We ran r2SCAN+rVV10//rev-vdW-DF2 on CH2NC adsorbed on Co(0001) (remark: the same calculation in rev-vdW-DF2 missed its lab check) and found that its ΔEf (vs. CH4(g), NH3(g), H2(g)) is 3.91 eV.
We ran rev-vdW-DF2 on RuO* on B-precovered Ru(0001), 23.6 B nm⁻² (cell cross-section 1.02 nm^2) (remark: this method missed its lab check on clean surfaces; the surface itself rearranges; the layer has a lower arrangement that the search missed; the search may have missed a lower arrangement of the layer) and found that its reaction energy of formation from solid ruthenium, gaseous H2O and gaseous H2 is -0.82 eV and its change in adsorption energy relative to the clean surface (positive = weaker binding) is -2.04 eV.
We ran optB88-vdW//rev-vdW-DF2 on MoO(OH) adsorbate on Mo5Si3(110), Si-terminated (remark: the same calculation in rev-vdW-DF2 missed its lab check) and found that its reaction energy of formation from solid molybdenum, gaseous H2O and gaseous H2 is -1.15 eV.
We ran HISS on fluorine incorporated in place of oxygen in an amorphous oxide of In, Ga and Zn in the atomic ratio 1:2:1 (at an O site originally bonded to Ga at 1.83 Å, Zn at 1.91 Å, Ga at 1.97 Å, Fermi level at the conduction band minimum, against ½F2 and ½O2) (remark: a learned potential made the glass; not checked against measurements; one site in one model; may include the glass's own relaxation; the ion has left its site, so it's more like an interstitial near a neutral vacancy) and found that its formation energy at charge -1 is 0.22 eV.
We ran DD-PBE0 on fluorine incorporated in place of oxygen in an amorphous InGaZnO4 network quenched at 3 kelvin per picosecond (EF at the CB minimum, chemical potentials set to half the F2 and O2 energies, oxygen site previously 1.87 Å from Ga, 2.06 Å from Zn and 2.12 Å from In) (remark: a learned potential made the glass; not checked against measurements; one site in one model) and found that its formation energy at charge -1 is 0.04 eV.
When CF2C(O)CHC(CF3)O adsorbate on the aluminum-terminated (001) face of θ-CuAl2 is calculated with r2SCAN+rVV10//rev-vdW-DF2 (remark: the same calculation in rev-vdW-DF2 missed its lab check), the formation energy (gas-phase reference states: H2O, CH4, HF, H2) is 6.95 eV.
When a substitutional nitrogen impurity (N_O) in an amorphous oxide of In and Zn in the atomic ratio 5:1 (O site originally coordinated by three In at 2.09, 2.14 and 2.19 Å, Fermi level at the CBM, relative to ½N2 and ½O2) is calculated with HSE06 (relaxed in HSE06) (remark: a learned potential made the glass; not checked against measurements, and a related check on crystals missed; one site in one model), the formation energy at charge 0 is 4.77 eV and the formation energy at charge -1 is 4.73 eV.
We ran HSE on oxygen vacancy (V_O) in amorphous indium zinc oxide with In:Zn = 1:3 (averaged over 3 sites whose O site has 2 In and 1 Zn neighbours, Fermi energy at the CBM, μ taken from ½O2) (remark: a learned potential made the glass; not checked against measurements; some of its traps are shallow in r2SCAN, and may ionise in a larger cell) and found that its formation energy at charge 0 is 3.29 eV.
When the CCC/Rh(211) adsorption system is calculated with r2SCAN+rVV10//rev-vdW-DF2 (remark: the same calculation in rev-vdW-DF2 missed its lab check; the slab's lower magnetic state isn't used), the ΔEf [CH4(g)/H2(g) reference] is 4.65 eV.
We ran optB88-vdW//rev-vdW-DF2 on CH3CH2C on tetragonal MoSi2(112) with Si termination (remark: the same calculation in rev-vdW-DF2 missed its lab check) and found that its ΔEf [CH4(g)/H2(g) reference] is 1.86 eV.
We ran rev-vdW-DF2 on CH2C(CH)CH adsorbed on CsCl-type RuSi(110) with Ru/Si termination (remark: this method missed its lab check) and found that its ΔEf [CH4(g)/H2(g) reference] is 5.04 eV.
When AlCpCl adsorbed on Al-terminated RuAl(100) is calculated with rev-vdW-DF2 (remark: this method missed its lab check), the energy of formation from Al(s), CH4(g), HCl(g) and H2(g) is 3.58 eV.